DFT results

formula & space group & functional & formation energy per atom [eV/atom] \\
\hline
Zn2AgAuPd2 & P-6m2 & SevenNet-l3i5 (machine-learned potential) & -0.30 \\